DFT results

gas-phase ion-pair formation e⁻ + Al(C5Me5) → Al⁺ + C5Me5⁻ + e⁻ by r²SCAN-D4//ωB97X-D3(BJ) (remark: not checked against measurements) -> 0 K thermochemical threshold energy 8.66 eV
gas-phase dissociative electron attachment e⁻ + nBuOH → CH3CH2CH2CHOH⁻ + H, parent molecule: 1-butanol by r²SCAN-D4//ωB97X-D3(BJ) (remark: not checked against measurements) -> 0 K thermochemical threshold energy 4.06 eV